Calculated properties

Task: estimate the HSE06+D3 result for boron monosulfide in Fmm2, #42.
Answer: mean atomic volume 13.7 Å3/atom

Task: estimate the hybrid DFT (HSE06) result for La2InGaO6 in R-3, #148.
Answer: mean atomic volume 12.9 Å3/atom

Task: estimate the PET-OMat-S (machine-learned potential) result for HfPd2In in Fm-3m, #225.
Answer: mean atomic volume 17.9 Å3/atom

Q: What does MACE-MPA-0 (machine-learned potential) give for RhPtNiAl3 in P3m1, #156 (-3% (0001) biaxial strain)?
A: The mean atomic volume is 13.1 Å3/atom.